With DFT (r2SCAN), we obtain for a neutral Mg vacancy in SrMg2Ag9 (R-3m) (48-atom cell) an average outward movement of the atoms coordinating the defect site of 0.009 Å and a maximum host-atom displacement Δr_max of 0.097 Å.

Calculations on the Ge_C^0 defect (site 2 of 3) in Ge4Si5C3 (#156) (36 atoms per supercell) with DFT (r2SCAN) (remark: doubtful: the result may have an error that comes from the set-up or the analysis) yield an average outward movement of the atoms coordinating the defect site of 0.322 Å.

Calculations on the Zn_S^0 defect (next to 3 Al and 1 Zn) in ZnAl5S8 (#119) (28 atoms per supercell) with DFT (r2SCAN) yield an average outward movement of the atoms coordinating the defect site of 0.004 Å and a maximum host-atom displacement Δr_max of 0.244 Å.

With DFT (r2SCAN), we obtain for a neutral Al-on-Cu antisite (next to 6 Al, 4 Cu and 2 Ni) in NiCu5Al4 (Cm) (30-atom cell) an average outward movement of the atoms coordinating the defect site of 0.037 Å and a maximum host-atom displacement Δr_max of 0.167 Å.

Calculations on the V_In^0 defect (3-fold site) in IrIn3 (#63) (24 atoms per supercell) with DFT (r2SCAN) yield an average outward movement of the atoms coordinating the defect site of 0.224 Å and a maximum host-atom displacement Δr_max of 0.315 Å.

Calculations on the V_K^0 defect in K2LaRuO6 (#225) (30 atoms per supercell) with DFT (r2SCAN) yield an average outward movement of the atoms coordinating the defect site of 0.049 Å and a maximum host-atom displacement Δr_max of 0.082 Å.

Calculations on the V_Ca^0 defect in CaYPd4Ga2 (#187) (32 atoms per supercell) with DFT (r2SCAN) yield an average outward movement of the atoms coordinating the defect site of -0.019 Å and a maximum host-atom displacement Δr_max of 0.156 Å.

With DFT-PBEsol, we obtain for the Si_Co^0 defect in DyCo2Si2 (#139) (25 atoms per supercell) an average outward movement of the atoms coordinating the defect site of 0.121 Å and a maximum host-atom displacement Δr_max of 0.123 Å.